According to LDA, the (010) surface of TiRuO4 [Cmmm] (13.3 Å film) has a net magnetization of 0.1 μB/atom.
At the PBE level, a thin (0001)-oriented layer of FeCo$_{2}$ (about 12 Å thick ({111} on the underlying cubic axes)) shows a net magnetization of 2.0 μB/atom.
According to MS2, TiTaO$_{4}$ [Cmmm] has a net magnetization of 0.1 μB/atom.
According to rev-vdW-DF2, a nanosheet of PbO-type iron monotelluride (4 layers) has a net magnetization of 1.0 μB/atom.
According to PBEsol, CoCu(10-10) surface [P6$_{3}$/mmc] (4.3 Å film) has a net magnetization of 0.9 μB/atom.
According to LDA, Fe2PtNi [Pmmm] has a net magnetization of 1.6 μB/atom.
According to LDA, L21 MnFe$_{2}$Si(110) surface (5.8 Å film) has a net magnetization of 0.5 μB/atom.
According to PBE, the (001) surface of PtNi3 [C2/c] (3.7 Å film) has a net magnetization of 0.7 μB/atom.